First-principles data

| crystal | space group | case | method | real part of the complex refractive index at 589 nm with excitonic effects | measured |
|---|---|---|---|---|---|
| tetragonal Sr$_{2}$GeSiN$_{4}$ | I-4 | - | HSE06+BSE | 2.374 | - |
| cubic strontium yttrate | Fd-3m | - | HSE06+BSE | 1.946 | - |
| trigonal silver aluminum disulfide | P3m1 | (11-20) plane strained biaxially by -1.6% | HSE06+BSE | 2.980 | unstrained AgAlS2 (chalcopyrite, I-42d): refractive index 2.3 |
| chalcopyrite magnesium silicon nitride | - | (001) plane strained biaxially by +1% | HSE06+BSE | 2.160 | - |
| SrIn2O4 | Cmcm | - | HSE06+BSE | 2.187 | - |
| rhombohedral AlInS$_{3}$ | R3c | -3% axial strain in the [0001] direction | HSE06+BSE | 3.025 | - |
| tetragonal GaAg$_{2}$YS$_{4}$ | I-4 | - | HSE06+BSE | 2.681 | - |
| trigonal ordered Ga$_{0.25}$Al$_{0.75}$N | P3m1 | at 10 GPa | HSE06+BSE | 2.223 | - |